Calculated properties

DFT (r2SCAN) gives monoclinic Ca2Mg(AsO4)2·2H2O (space group P21/c, no. 14) a m* of holes at 3° from the c-axis of 4.3 m0, a m_h* along b of 8.8 m0 and an effective hole mass along a direction tilted 3° from the normal to the b–c plane of 14 m0.
DFT (r2SCAN) predicts that tetragonal HgCd(SCN)4 (space group I-4, no. 82) has an in-plane (ab) hole effective mass of 21 m0 and a c-axis hole mass m_h,c of 7.3 m0.